First-principles data

formula, symmetry, case, functional, computed E_g [eV], experiment
zinc-blende ZnPo (110), -, t_film = 15.5 Å, DFT-HSE06, 1.12, -
BeSeTe3Zn3, "Cm, monoclinic", -, HISS, 2.35, -
Ga2In3P4Sb, "R3m, rhombohedral", -, DFT-PBEsol, 0.00, -
W2PtAl3, R-3m, -, DFT-HSE06, 0.00, -
Hf4ZrC2N3, C2/m, "(100) surface, 9.3 Å film", HSE12, 0.00, -
BaBeHP, "P3m1, trigonal", -, DFT-PBEsol, 1.29, -
Ge2V3W3 (10-10), "R32, rhombohedral", t_film = 9.8 Å, DFT-HSE06, 0.00, -
GdNi4In, F-43m, -, DFT-PBEsol, 0.00, -
D019 Fe3Ga (10-10), "P63/mmc, hexagonal", t_film = 4.4 Å, HSEsol, 0.00, -
Nb7Ta2, "C2/m, monoclinic", -, DFT-HSE06, 0.00, -
BaCrF8Sr2 (110), "P-1, triclinic", t_film = 10.6 Å, HISS, 5.73, -
CdHg3SSe3, "R3m, rhombohedral", -, r2SCAN+D4, 0.00, -
BiS4SbSeSn2, "Cm, monoclinic", -, DFT-PBEsol, 0.00, -
zirconium disulfide, "R-3m, rhombohedral", "2D form, 4L", HSE06+D3, 1.82, "bulk ZrS2 (1T, P-3m1): band gap 1.68 eV"
BaRhPt2Ga4, R-3m, "(10-10) surface, 3.7 Å film", DFT-r2SCAN, 0.00, -
ZrPdIn2, Cmcm, "(110) surface, 8.1 Å film", DFT-HSE06, 0.00, -